Task: estimate the SCAN result for a neutral Mo-on-W antisite defect (Mo_W) (next to 10 Si) in orthorhombic W3MoGeSi7 (Amm2, no. 38) (24-atom cell).
Answer: density of states N(E) averaged over approximately E_F ± 0.4 eV 0.112 states/eV per atom

Task: estimate the PBE result for cubic Ti (Im-3m, no. 229).
Answer: density of states N(E) averaged over approximately E_F ± 0.4 eV 2.169 states/eV per atom

Q: What does LAK give for a Sb-on-Si substitution (Sb_Si) in orthorhombic PtSi (25% Sb)?
A: The density of states N(E) averaged over approximately E_F ± 0.4 eV is 0.298 states/eV per atom.

Q: What does WC give for a Zr-on-Y substitution (Zr_Y) in tetragonal YCoGa5 (P4/mmm, no. 123) (1 in 4)?
A: The density of states N(E) averaged over approximately E_F ± 0.4 eV is 0.347 states/eV per atom.

Task: estimate the LDA result for a neutral Si vacancy (site 1 of 3) in Nb3WSi8 (Immm) (36-atom cell).
Answer: density of states N(E) averaged over approximately E_F ± 0.4 eV 0.377 states/eV per atom

Task: estimate the PBEsol result for monoclinic SnPb3Si4C5Ge3 (Pm, no. 6).
Answer: density of states N(E) averaged over approximately E_F ± 0.4 eV 0.209 states/eV per atom and mixing energy relative to Sn4Si4C5Ge3 and Pb4Si4C5Ge3 in the Pm structure -13.52 meV atom⁻¹

Task: estimate the PBE result for rhombohedral IrCo (R-3m, no. 166) (under -1.5% of biaxial strain in the (0001) plane ({111} on the underlying cubic axes)) (remark: not the ground state).
Answer: density of states N(E) averaged over approximately E_F ± 0.4 eV 1.381 states/eV per atom, electron spin polarization in an energy window around E_F -12.82 % and maximum atom-resolved spin moment 1.448 Bohr magnetons

Q: What does PBEsol give for monoclinic Sb4Sn7Ge (P2, no. 3)?
A: The density of states N(E) averaged over approximately E_F ± 0.4 eV is 0.480 states/eV per atom.

Task: estimate the r2SCAN result for a neutral Ir-on-Ni antisite defect (Ir_Ni) (next to 4 Ge and 2 Si) in tetragonal Ni3IrGe2Si2 (I4mm, no. 107) (32-atom cell).
Answer: density of states N(E) averaged over approximately E_F ± 0.4 eV 0.235 states/eV per atom

Task: estimate the LDA result for trigonal Ge2SbGaTe5 (P3m1, no. 156).
Answer: density of states N(E) averaged over approximately E_F ± 0.4 eV 0.333 states/eV per atom

Task: estimate the LDA result for monoclinic Sn4S5Te2Se (Cm, no. 8).
Answer: density of states N(E) averaged over approximately E_F ± 0.4 eV 0.173 states/eV per atom

Q: What does PBE give for W substituting for Ta (site 2 of 2) in ZrTa4C5 (R-3m) (8.33% W)?
A: The density of states N(E) averaged over approximately E_F ± 0.4 eV is 0.310 states/eV per atom.

Q: What does rSCAN give for trigonal ZrTi2N3 (P-3m1, no. 164)?
A: The density of states N(E) averaged over approximately E_F ± 0.4 eV is 0.378 states/eV per atom.

Task: estimate the r2SCAN result for monoclinic CoIrNi2Si8 (C2/m, no. 12).
Answer: density of states N(E) averaged over approximately E_F ± 0.4 eV 0.182 states/eV per atom

Task: estimate the rev-vdW-DF2 result for hexagonal NbMoS2Se2 (P-6m2, no. 187) (remark: doubtful).
Answer: density of states N(E) averaged over approximately E_F ± 0.4 eV 0.420 states/eV per atom

Task: estimate the r2SCAN result for an In-on-Ge substitution (In_Ge) in monoclinic La2Mn3Ir3Ge4 (P2/m, no. 10) (25% In).
Answer: density of states N(E) averaged over approximately E_F ± 0.4 eV 0.534 states/eV per atom, electron spin polarization in an energy window around E_F -15.02 %, total magnetic moment per cell 9.278 Bohr magnetons and maximum atom-resolved spin moment 3.466 Bohr magnetons

Q: What does optB88-vdW give for a neutral native S interstitial (S_i) in hexagonal NbMo3S8 (P-6m2, no. 187) (36-atom cell)?
A: The density of states N(E) averaged over approximately E_F ± 0.4 eV is 0.192 states/eV per atom.

Q: What does AM05 give for Ca at a substitutional site (Ca_Zr) in orthorhombic Zr (Cmcm, no. 63) (under -1.5% of biaxial strain in the (10-10) plane, 12.5% Ca) (remark: doubtful: the average over energy may be far from the value at the Fermi level itself, and can even change the other way)?
A: The density of states N(E) averaged over approximately E_F ± 0.4 eV is 1.092 states/eV per atom.

Task: estimate the PBEsol result for o-ZrRuP.
Answer: density of states N(E) averaged over approximately E_F ± 0.4 eV 0.551 states/eV per atom

Task: estimate the PBEsol result for a Ga-on-Al substitution (Ga_Al) in hexagonal Nb3AlC2 (P63/mmc, no. 194) (16.7% Ga).
Answer: density of states N(E) averaged over approximately E_F ± 0.4 eV 0.296 states/eV per atom

Task: estimate the PBE result for a Fe-on-Cu substitution (Fe_Cu) (site 2 of 2) in rhombohedral MgCu2 (R-3m, no. 166) (under -1.5% of biaxial strain in the (111) plane, 25% Fe).
Answer: density of states N(E) averaged over approximately E_F ± 0.4 eV 0.638 states/eV per atom, electron spin polarization in an energy window around E_F -46.72 %, total magnetic moment per cell 2.377 Bohr magnetons and maximum atom-resolved spin moment 2.574 Bohr magnetons

Q: What does LAK give for a Mo-on-Mn substitution (Mo_Mn) in tetragonal MnSn2 (I4/mcm, no. 140) (25% Mo)?
A: The density of states N(E) averaged over approximately E_F ± 0.4 eV is 0.511 states/eV per atom, the electron spin polarization in an energy window around E_F is -18.81 %, the total magnetic moment per cell is 9.405 Bohr magnetons and the maximum atom-resolved spin moment is 3.682 Bohr magnetons.

Task: estimate the LDA result for AlNbN2 (R-3m).
Answer: density of states N(E) averaged over approximately E_F ± 0.4 eV 0.227 states/eV per atom

Task: estimate the PBEsol result for a Cd-on-Ag substitution (Cd_Ag) (site 1 of 2) in orthorhombic Ag3Cu3Sn2 (Pmm2, no. 25) (under -0.75% of biaxial strain in the (100) plane (on the ordered crystal's own axes), 16.7% Cd).
Answer: density of states N(E) averaged over approximately E_F ± 0.4 eV 0.249 states/eV per atom